Computed values

According to HSE06 with spin-orbit coupling where it matters, averaged at 300 K, over all directions, hexagonal Mg2InPSe2 (space group P63mc) (carriers: holes) has a HSE06 mean hole effective mass mh* of 1.57 mₑ.

According to r2SCAN, against HSE06's band edges, a N(O) center in monoclinic Cu7GaAl6O14 (space group C2/m) has a deepest defect energy level (above the VBM or below the CBM, whichever is closer) of 0.60 eV, an acceptor ionization energy ΔEA from the valence band edge of 0.60 eV, a classical capture barrier of 7.73 eV and a peak position of the acceptor luminescence band of 2.48 eV.

At the RPBE level, the (001) surface of NiFeTi3Mo17S39 (space group P1) (remark: relaxed again to a c axis 6% longer than its try's) shows a RPBE adsorption energy of H of -0.13 eV, an energy of adsorption of OH (GGA-RPBE) of -0.01 eV and a RPBE adsorption energy of H relative to that of OH of -0.12 eV.

According to r2SCAN, orthorhombic Ti3Co4Be7Si (space group Immm) has an average volume per atom of 10.4 Å^3/atom.

According to r2SCAN, TiNbMoAl3Si3 (space group Fdd2) has an average energy of a set of vacancies of 2.44 eV.

At the r2SCAN level, monoclinic ZrTi5N5 (space group Cm) shows a D_calc of 5.58 g cm⁻³, a formation energy with respect to competing phases of 36 meV/atom, a cohesive energy per atom of 6.64 eV atom⁻¹ and a density of states at the Fermi energy of 0.45 per eV per atom.

According to r2SCAN+U, trigonal Rb7CuPu8Cl48 (space group P3) (remark: the magnetic order is undecided) has a magnetic moment of 0.00 μ_B/atom.

According to r2SCAN, the (10-14) surface plane of rhombohedral ScTaC2 (space group R-3m) has a vacuum work function of 4.19 eV.

At the r2SCAN+U level, monoclinic CrSb2O6 (space group C2/c) shows an average volume per atom of 11.6 Å^3/atom.

At the r2SCAN level, orthorhombic Pr3Nd2Pt2Bi (space group Pna21) (remark: 4f moments left out) shows a magnetic moment of 0.00 μ_B/atom.

At the r2SCAN level, Au2In2SeF6 (space group Fd-3m) shows a D_calc of 7.43 g cm⁻³, a formation energy with respect to competing phases of 87 meV/atom and a cohesive energy per atom of 3.72 eV atom⁻¹.

According to r2SCAN, Nb4W2AgBi (space group Cmcm) has a D_calc of 11.22 g cm⁻³, a cohesive energy per atom of 5.76 eV atom⁻¹ and a density of states at the Fermi energy of 0.87 per eV per atom.